Simulation summary

WTiSi4 (space group F222), neutral W vacancy, pure-element reservoirs, 36-atom supercell
functional: rev-vdW-DF2
remark: doubtful: it includes the strain energy of another functional's geometry
formation energy E_f: 2.34 eV

α′-FeCo(110) slab, t_film = 4.0 Å
functional: r²SCAN
net spin moment: 2.35 Bohr magnetons per atom

Zn2PdAg (space group P2/m)
functional: PBEsol
volume: 14.7 Å3/atom

Ti2Hf2CN3 (space group R-3m)
functional: PBEsol
lattice parameter a: 3.107 angstrom
cell length c: 30.24 angstrom

Si
functional: HSE06@PBE
calculated Eg^dir: 3.290 eV
experiment: smallest direct gap = 3.4 eV (300 K)

GeSi7 (space group R3)
functional: GFN1-xTB (tight binding)
mean density of states in a window of roughly ±0.4 eV centred on EF: 0.212 states/eV per atom

Ti3ZrO8 (space group P2)
functional: B3LYP
calculated widest DOS gap near the Fermi level EF: 4.658 eV
calculated HOMO-LUMO gap: 4.658 eV

PdBi(10-10) slab (space group P63/mmc), t_film = 14.7 Å
functional: PBE
workfunction: 4.17 eV

Hf2CN(10-10) slab (space group R-3m), t_film = 5.5 Å
functional: PW91
workfunction: 3.99 eV

Bi5SbTe9 (space group Cm), sheet, 2 layers
functional: r2SCAN+D3(BJ)
remark: doubtful
conduction band minimum below the vacuum level: 4.34 eV

rock-salt BiY (space group Fm-3m)
functional: PBEsol
mean density of states in a window of roughly ±0.4 eV centred on EF: 0.160 states/eV per atom

tetragonal gamma-AlLiO2(001) slab, t_film = 4.7 Å
functional: HSE06
conduction band minimum below the vacuum level: 2.16 eV

ZrHfS2Se2 (space group C2/m), two-dimensional crystal, layer count 1
functional: MACE-MPA-0+D3(BJ) (machine-learned potential)
cleaving energy: 0.46 J m-2

W2S3Se (space group C2/m), Fe substituting for W (next to 4 S and 2 Se), 1/8 substitution
functional: PBE+D3(BJ)
lattice parameter a: 25.17 angstrom
lattice parameter b: 3.181 angstrom
cell length c: 5.519 angstrom
mean dopant-site bond length (CN = 6): 2.374 angstrom
atomic volume change ΔΩ/Ω0: -0.447 %

Si3C5, two-dimensional crystal
functional: PBEsol
remark: doubtful: the cell and its end members may not have kept one structure
mixing energy relative to isostructural C and Si sheets: 256.3 meV/atom

orthorhombic Ta3N5(010) slab, t_film = 10.2 Å
functional: RPBE
calculated Eg^dir: 1.351 eV

AlGaO3(0001) slab (space group R-3), t_film = 17.7 Å
functional: PBE
IP: 6.58 eV

Sb4Se5S, sheet
functional: MACE-MPA-0 (machine-learned potential)
remark: doubtful: the cell and its end members may not have kept one structure
E_mix (reference: Sb2S3 and Sb2Se3 sheets of the same type): -0.702 meV/atom

Fe9In2GeC3 (space group P-3m1)
functional: PBE
net spin moment: 0.80 Bohr magnetons per atom

TiBr2Cl2 (space group C2)
functional: MACE-MPA-0 (machine-learned potential)
remark: doubtful: it includes the strain energy of another functional's geometry
formation energy from the elements: -1.50 eV atom⁻¹

BAs (space group P63/mmc), two-dimensional crystal, layer count 1
functional: rev-vdW-DF2
hole eff. mass (directional harmonic avg.): 0.157 mₑ

MnP-type PtSi(100) slab, t_film = 8.5 Å
functional: PBE
surface energy: 1.47 J m-2

Zn2BeS2Te(010) slab (space group Imm2), t_film = 3.9 Å
functional: PBEsol
remark: doubtful: it includes the strain energy of another functional's geometry
surface energy: 0.49 J m-2

VTaB4 (space group Immm)
functional: PBE
mixing energy relative to TaB2 and VB2 in the P6/mmm structure: 9.156 meV/atom
Voigt-Reuss-Hill Poisson ratio ν_VRH: 0.195
longitudinal acoustic velocity (polycrystalline average): 8.167 km s⁻¹
S-wave velocity of the polycrystalline material: 5.025 km s⁻¹
θD from elastic constants: 804.9 K